Formula	Symmetry	Theory	Net moment without the 4f moments of Pr and Pm [μB per formula unit]
rhombohedral Ce3Pr4PmN8	R-3m	r2SCAN	0.00